{"formula": "trigonal LaSc₃Al₈", "sg": "P3m1, trigonal", "case": "Hf_Sc center (next to 12 Al, 1 La and 3 Sc), 1 out of 9", "xc": "r²SCAN-L", "density of states N(E) averaged over approximately EF ± 0.4 eV [states/eV per atom]": 0.557}
{"formula": "monoclinic Fe₂Pt₅Ni₅", "sg": "C2/m, monoclinic", "xc": "SOGGA", "density of states N(E) averaged over approximately EF ± 0.4 eV [states/eV per atom]": 1.196, "near-EF spin polarization [%]": -35.72, "maximum site-projected spin moment [μ_B]": 2.987}